Calculated properties

formula & space group & functional & electric field gradient V$_{zz}$ at Bi [×10²¹ V/m²] & quadrupole asymmetry parameter for bismuth & absolute value of eQV_zz/h at the bismuth nucleus [MHz] & highest-frequency Bi NQR line [MHz] & electric field gradient V$_{zz}$ at Sn [×10²¹ V/m²] & quadrupole asymmetry parameter for tin \\
\hline
SnPdBiO$_6$ & #163 & DFT-r2SCAN & -6.67 & 0.00 & 68.1 & 11.3 & 5.52 & 0.00 \\